With MACE-MPA-0 (machine-learned potential), we obtain for monoclinic HgTlInSnI4 (Cm) a ΔH_f of -0.60 eV/atom. Calculations on cubic ScAgCuAl (F-43m) with HSE06 yield a ΔH_f of -0.37 eV/atom. Calculations on trigonal InGaSb2 (P3m1) with AM05 (remark: doubtful: it includes the strain energy of another functional's geometry) yield a ΔH_f of -0.10 eV/atom. With r²SCAN+D3(BJ), we obtain for monoclinic C2HgN2Se2 (P21/c) (remark: without LO-TO splitting) a highest Γ-point phonon frequency of 2192 cm^-1. Calculations on MnRu (P4/mmm) with PBEsol yield a density of 10.60 g/cc, an average distance from each atom to its closest neighbor of 2.574 angstrom, an a-axis length of 2.608 angstrom, a unit-cell edge length c of 3.592 angstrom and an average nearest-neighbor distance at the 12-coordinate Ru site of 2.586 angstrom. With LDA, we obtain for Al2PAs (R3m) a frequency of the lowest Γ-point optical mode (negative values denote imaginary frequencies) of 85.97 cm^-1. Calculations on tetragonal Hf3Nb5Ru4 (I4/mmm) (+2% uniaxial strain along [001]) with PBEsol yield an average DOS within approximately ±0.4 eV of the Fermi level of 0.814 states/eV per atom and a σ_uniaxial (tensile > 0) of 2.486 GPa. With HSE06, we obtain for orthorhombic KLaTi2O6 (Imm2) (on the lattice of KLaSn2O6) a theoretical lowest direct bandgap of 4.018 eV. With N12, we obtain for tetragonal Cu2YGaSe4 (I-42m) a frequency of the lowest Γ-point optical mode (negative values denote imaginary frequencies) of 44.12 cm^-1. With r2SCAN, we obtain for rhombohedral ZnInPS (R3m) a conduction-band effective mass of 0.15 mₑ. Calculations on tetragonal Sr3AsClBr2 (P4/mmm) with LDA (remark: doubtful: it includes the strain energy of another functional's geometry) yield a ΔH_f of -2.09 eV/atom. Calculations on cubic Ta2CrCo (Fm-3m) with HSE06 yield a ΔH_f of 0.00 eV/atom. Calculations on tetragonal NbVAu2 (P4/mmm) with LDA yield an average DOS within approximately ±0.4 eV of the Fermi level of 1.097 states/eV per atom. Calculations on trigonal CoNiCuSn2 (P3m1) (+1% biaxial strain in the (11-20) plane) with PBEsol yield an average DOS within approximately ±0.2 eV of the Fermi level of 0.575 states/eV per atom, an energy difference ΔE with respect to the unstrained lattice of 2.155 meV per atom and an average in-plane stress (tensile positive) of 2.190 GPa. With r2SCAN, we obtain for orthorhombic Zr3W (Immm) (on the lattice of Ta3W) an average distance from each atom to its closest neighbor of 2.737 angstrom and an average nearest-neighbor distance at the 14-coordinate Zr site of 3.023 angstrom. Calculations on RbAsCl3F (P1) with PBEsol yield an ω_max(Γ) of the simulation cell of 622.3 cm^-1 and a mixing energy relative to RbAsF4 and RbAsCl4 in the C2 structure of 0.913 meV per atom. With PBEsol, we obtain for tetragonal HfRhPtZn (I-4m2) a K_0 of 205 GPa. With LDA, we obtain for cubic trichromium silicide (Fm-3m) (remark: doubtful; without LO-TO splitting) a highest Γ-point phonon frequency of 404 cm^-1. Calculations on tetragonal ScPt2Cd (I-4m2) with HISS yield a volume per atom of 16.9 Å^3/atom. Calculations on tetragonal Au2HgSiTe4 (I-42m) with HSE06 yield a ΔH_f of -0.13 eV/atom. Calculations on rhombohedral ScZn2BiO6 (R3) with r²SCAN+D3(BJ)-ATM yield a theoretical lowest direct bandgap of 1.811 eV. With r2SCAN, we obtain for monoclinic Mg3CuS3Se (Cm) (on the lattice of Mg3CdS3Se) a frequency of the lowest Γ-point optical mode (negative values denote imaginary frequencies) of 76.12 cm^-1. Calculations on BaMgO2 (P3121) with BEEF-vdW yield a volume per atom of 17.6 Å^3/atom. Calculations on cubic FrCdCl3 (Pm-3m) (+1.5% shear strain between [110] and [001]) with SG4 yield a static k value of 11.7.